## CaBi₂ (I4₁/amd)
DFT-r2SCAN results
net magnetic moment μ: 0.00 Bohr magnetons per atom